According to r2SCAN+rVV10, triclinic C28H22Cd3O20P4 (space group P-1) has an electron mass (at 3° from a) of 2.3 m_e, an electron mass (at 19° from the normal to the ac plane) of 15 m_e and an electron mass (at 4° from [01−1]) of 30 m_e. According to r2SCAN, MgZrCu (space group P-62m) has a nearest neighbours (Mg–Cu) of 2.56 Å and a nearest neighbours (Zr–Cu) of 2.83 Å. At the r2SCAN level, orthorhombic Ca2HgAsP (space group Cmc21) shows a r2SCAN gap without the coupling of 0.83 eV. At the r2SCAN level, cubic Ta2VRu (space group Fm-3m) shows an electrons per atom (filled shells, Ta 5d) of 3.9, a band centre from the Fermi level (filled shells, Ta 5d) of -2.51 eV, an electrons per atom (filled shells, V 3d) of 4.0, a band centre from the Fermi level (filled shells, V 3d) of -1.37 eV, an electrons per atom (filled shells, Ru 4d) of 7.2 and a band centre from the Fermi level (filled shells, Ru 4d) of -3.29 eV. At the r2SCAN level, ScNb2Pd9 (space group I4/mmm) shows a bulk modulus of 190 GPa. According to r2SCAN, Ti2MnCo (space group P4/mmm) has a formation energy of -0.29 eV/atom. According to r2SCAN with spin–orbit coupling, rhombohedral Cs2RbAg3Bi2 (space group R-3m) has a r2SCAN gap with the coupling of 1.18 eV. At the GW (G₀W₀@HSE06) level, tetragonal Ba2TiSe2S2 (space group I4/mmm) shows a calculated band gap of 0.81 eV. At the r2SCAN+rVV10 level, La2AuInTe5 (space group Cmc21) shows a shear modulus of 21.5 GPa, a Young's modulus of 56.3 GPa, a Poisson ratio of 0.31, a density of 7.09 g/cm³, a hydrostatic bulk modulus of 48.7 GPa and a universal anisotropy index of 0.12. According to r2SCAN, Pt4Au (space group Immm) has a mean Bader basin volume (Pt) of 15.7 Å³ and a mean Bader basin volume (Au) of 15.7 Å³. At the r2SCAN level, tetragonal Zr3Mn2Ni (space group P4/mmm) (remark: metallic, and in good metals electrons carry most of the heat) shows a bulk over shear modulus of 2.07, a longitudinal sound speed of 4.87 km/s, a transverse sound speed of 2.64 km/s, a mean sound speed of 2.95 km/s, a Debye temperature of 335 K and a minimum lattice thermal conductivity of 0.82 W/(m K). According to r2SCAN, hexagonal Zr5Si4 (space group P63/mcm) has a plasma frequency of 3.13 eV, a rms Fermi velocity of 4.16 ×10⁵ m/s, a resistivity times mean free path of 21.9 ×10⁻¹⁶ Ω m², a lowest plasma frequency of 2.31 eV, a highest plasma frequency of 4.34 eV and a resistivity times mean free path along best axis of 12.7 ×10⁻¹⁶ Ω m². According to r2SCAN with spin–orbit coupling, BaAg2SeS (space group I4cm) has a valence spin splitting of 30 meV, a conduction spin splitting of 0.00 meV and a conduction spin splitting coefficient α of 0.18 eV Å. According to r2SCAN+U, monoclinic CoTiF6 (space group C2/m) has an electron mass (along b) of 6.6 m_e and an electron mass (at 10° from the normal to the ab plane) of 24 m_e. At the r2SCAN level, monoclinic Cu2Ga3 (space group C2/c) shows a field gradient Vzz (Cu) of 1.30 ×10²¹ V/m², a field gradient's asymmetry (Cu) of 0.28, a quadrupole coupling size (Cu) of 6.90 MHz and a highest NQR line (Cu) of 3.49 MHz. According to r2SCAN with spin–orbit coupling, monoclinic C5H5Ag2Cl2NS (space group P21/c) has a r2SCAN gap with the coupling of 2.02 eV. At the r2SCAN level, Cr2HfS4 (space group C2/m) shows a quadrupole coupling size (Hf) of 746 MHz and a highest NQR line (Hf) of 157 MHz. At the r2SCAN+rVV10 level, AuRhTe2 (space group R-3m) shows a permittivity at 633 nm (ε1) of 13 and a permittivity at 633 nm (ε2) of 14. According to r2SCAN, rhombohedral LaMg3P3 (space group R-3) has a bulk modulus of 63 GPa. According to r2SCAN, Hf2MoMn3 (space group R-3m) has a shear modulus of 81.1 GPa, a Young's modulus of 207 GPa, a Poisson ratio of 0.28, a density of 11 g/cm³, a hydrostatic bulk modulus of 153 GPa and a universal anisotropy index of 0.20. According to r2SCAN+U, monoclinic VP2O7 (space group P21) has a shear modulus of 41.8 GPa, a Young's modulus of 105 GPa, a Poisson ratio of 0.25, a density of 2.97 g/cm³, a hydrostatic bulk modulus of 58.0 GPa and a universal anisotropy index of 3.2. According to r2SCAN, orthorhombic ScZr3 (space group Imm2) has a field gradient Vzz (Sc) of 1.77 ×10²¹ V/m², a field gradient's asymmetry (Sc) of 0.79, a quadrupole coupling size (Sc) of 9.40 MHz and a highest NQR line (Sc) of 1.88 MHz. At the r2SCAN+rVV10 level, BaAs2 (space group Pc) shows an elastic constant (C11) of 69.9 GPa, an elastic constant (C12) of 24.2 GPa, an elastic constant (C13) of 26.9 GPa, an elastic constant (C22) of 59.5 GPa, an elastic constant (C23) of 22.0 GPa and an elastic constant (C33) of 69.6 GPa. At the r2SCAN level, rhombohedral Sc2InS (space group R3m) shows an absorption of a small sphere in water (400 to 700 nm) of 20 μm²/μm³ and an absorption of a small sphere in water (700 to 1350 nm) of 6.6 μm²/μm³. At the r2SCAN level, hexagonal MgInGe (space group P-62m) shows a field gradient Vzz (Mg) of 0.54 ×10²¹ V/m², a field gradient's asymmetry (Mg) of 0.41, a quadrupole coupling size (Mg) of 2.59 MHz, a highest NQR line (Mg) of 0.753 MHz, a field gradient Vzz (In) of -2.64 ×10²¹ V/m² and a field gradient's asymmetry (In) of 0.89. According to r2SCAN, hexagonal Ca3In (space group P63/mmc) has a resistivity times mean free path along worst axis of 70.3 ×10⁻¹⁶ Ω m² and a spin polarisation of current of 11 %. According to HSE06, monoclinic NaMnVSe3 (space group P21/m) has a calculated band gap of 0.36 eV. According to r2SCAN, ZrVAl6 (space group P4/mmm) has an absorption of a small sphere in water (400 to 700 nm) of 8.3 μm²/μm³ and an absorption of a small sphere in water (700 to 1350 nm) of 3.6 μm²/μm³. According to r2SCAN, orthorhombic FePd5Pt2 (space group Pbam) has a field gradient Vzz (Fe) of 1.79 ×10²¹ V/m² and a field gradient's asymmetry (Fe) of 0.68. According to r2SCAN, orthorhombic Sc6PdAu5 (space group Cmmm) has an interband ε2 (0.5 eV) of 67, an interband ε2 (0.75 eV) of 25, an interband ε2 (1 eV) of 11, an interband ε2 (1.25 eV) of 5.9, an interband ε2 (1.5 eV) of 5.6 and an interband ε2 (2 eV) of 4.8. According to r2SCAN+U, monoclinic Na3Ca2UO6 (space group C2/m) has a mean Bader basin volume (Na) of 8.6 Å³, a mean Bader basin volume (Ca) of 11.7 Å³, a mean Bader basin volume (U) of 15.5 Å³ and a mean Bader basin volume (O) of 16.9 Å³. According to r2SCAN, hexagonal Ti4C2AsSe (space group P-6m2) has an electrons per atom (filled shells, Ti 3d) of 2.8, a band centre from the Fermi level (filled shells, Ti 3d) of -2.68 eV, an electrons per atom (filled shells, C 2p) of 3.4, a band centre from the Fermi level (filled shells, C 2p) of -3.37 eV, an electrons per atom (filled shells, As 4s) of 1.6 and a band centre from the Fermi level (filled shells, As 4s) of -11.09 eV.